First-principles data

Compound; Symmetry; Case; Functional; Electron affinity χ [eV]
FeCuCa2O3S; #129; (100) slab, terminated by FeCuCa2O3S over FeCuCa2O3S, from the bulk band edges; r2SCAN; 2.74